Simulation summary

At the r2SCAN with spin-orbit coupling, ΔSCF scaled to measurement level, Sr2La3In2TaO12 in P-1 shows a Bi³⁺ ¹S_0 → ³P_1 absorption energy of 3.34 eV.
According to r2SCAN with spin-orbit coupling, ΔSCF scaled to measurement, Sr4La5In5Ta2O24 in #2 (ion: Bi3+, site: La3) has a Bi³⁺ ¹S_0 → ³P_1 absorption energy of 4.11 eV.